Simulation summary

Within PBE, hexagonal SnFe3 (under biaxial strain of -0.5% in the (0001) plane) is found to have a strain along the (0001) plane normal of 0.358 %.